DFT results

KMnF4 in C2/c, No. 15, element: K by DFT (r2SCAN) → avg. E_bind of K in the lattice 5.42 eV per atom, average potential vs. K metal for complete K removal 5.42 V, volume expansion on K insertion, relative to the empty host 26.4 %, E_hull of the fully K-depleted phase (that phase excluded from the hull) 58 meV/atom, average deinsertion voltage V_av (100% of K removed) 5.42 V
KAgV2O6 in C2, No. 5, element: K by r2SCAN+U → avg. E_bind of K in the lattice 4.51 eV per atom, average potential vs. K metal for complete K removal 4.51 V, volume expansion on K insertion, relative to the empty host 29.6 %, E_hull of the fully K-depleted phase (that phase excluded from the hull) 77 meV/atom